First-principles data

monoclinic Ra<sub>2</sub>P<sub>2</sub>S<sub>6</sub> in P2<sub>1</sub>/c by HSE → calculated energy gap 4.2 eV
orthorhombic Ti<sub>3</sub>WC<sub>4</sub> in Cmmm by r²SCAN → modulus of rigidity (G) 220 GPa, Young's modulus 529 GPa